Calculated properties

[SevenNet-0 (machine-learned potential)] Na₂HgF₄ (space group #12), (001) surface plane, 15.3 Å thin film: surface energy σ = 0.25 J/m²